{"formula": "LiLaTe2O8", "sg": "I-4", "xc": "mBJ", "remark": "doubtful", "directionally averaged hole effective mass (harmonic mean) [m₀]": 5.504}